First-principles data

We ran HSE06 on ScTeI in Pmmn, #59 and found that its theoretical least direct gap is 1.46 eV.